rock-salt DySe: calculated and measured properties

Lattice constant a. Calculations give 5.759 Å with PBEsol. Experiment gives 5.69 Å (NaCl type, 298 K).